First-principles data

We ran r²SCAN ΔSCF on r²SCAN+rVV10 geometries on a surface Mo atom (bonded to 10 Mo, and to N of the adsorbate; 0.2 Å above the adsorbate-free surface's top heavy atom; one of 3 alike) beside intact adsorbed Ta(NtBu)(NEt2)3 on bare Mo(110) (coverage 0.65 per nm²) (remark: its lab check passed, but had no case like this) and found that its Mo 3d5/2 binding energy (referenced to the Fermi level, calibrated to one measured line) is 227.83 eV, its XPS chemical shift of Mo 3d5/2 from the substrate component is -0.06 eV, its initial-state component of the Mo 3d5/2 binding energy shift with respect to the substrate line is 0.06 eV and its core-hole screening contribution to the Mo 3d5/2 BE shift relative to the substrate signal is -0.12 eV.